Computed values

Within r2SCAN+rVV10, BL PtI<sub>4</sub> (remark: this method failed a lab check: normal stiffness) is found to have a normal stiffness of 39.0 GPa/nm.